CsHf4Si10Te2Ti2 (space group P-4m2) by r2SCAN+rVV10 -> mean surface energy of the equilibrium shape 0.60 J/m², share of the equilibrium shape on its main form of face 72 %, flatness of the equilibrium shape 5.2, elongation of the equilibrium shape 1, sphericity of the equilibrium shape 0.61, formation energy of a 5 nm particle -0.545 eV per atom
Nb2KrF12 (space group C2/m) by r2SCAN+rVV10 -> density 3.58 g/cm³, cohesive energy 4.31 eV/atom
Li2RhSb (space group F-43m), (111) surface by r2SCAN -> adsorption energy of whole H2 in r2SCAN -0.06 eV
ThZr2Ge2N (space group Pmmn) by r2SCAN -> magnetic moment 0.00 μB per atom